Calculated properties

formula, symmetry, method, C44 [GPa], C55 [GPa], C66 [GPa]
MoRhSi, "Pnma, #62", r2SCAN meta-GGA, 120, 122, 167